* Na2AgAuTe2 (space group P-6m2), (11-20) surface, 7.0 Å film: DFT-PBEsol electron affinity (EA) 3.67 eV
* RuPtNiAl3 (space group P4mm): DFT-HSE06 electronic DOS in a window of about ±0.4 eV centered on the Fermi energy 0.212 states/eV per atom
* MgZn4S4Te (space group R3m): r2SCAN+rVV10+SOC effective mass of electrons 0.18 m_e
* double perovskite strontium aluminum tantalate (space group Fm-3m), S substituting for O, with 16.7% sulfur: DFT-HSE06 calculated max. energy gap near E_F 5.196 eV, calculated energy gap between occupied and unoccupied states 5.196 eV
* RuCu6Ni2 (space group Immm): DFT-PBEsol formation energy referenced to the I4/mmm phases of RuNi8 and RuCu8 39.91 meV per atom, VRH Poisson's ratio 0.348, isotropic aggregate V_P 5.356 km s⁻¹, S-wave velocity of the polycrystalline material 2.588 km s⁻¹, Debye temperature from elastic wave velocities 384.7 K
* Mo2SSeTe2 (space group Cm), free-standing 2D crystal, 2L: r2SCAN+D3(BJ) (remark: doubtful) electron affinity (EA) 4.15 eV
* WRh3 (space group P6_3/mmc), Si substituting for Rh, 1-in-18 replacement: DFT-PBEsol electronic DOS in a window of about ±0.4 eV centered on the Fermi energy 0.707 states/eV per atom
* Sc3In2Al (space group P4/mmm), Cd substituting for In, 1 in 8: rev-vdW-DF2 electronic DOS in a window of about ±0.4 eV centered on the Fermi energy 0.836 states/eV per atom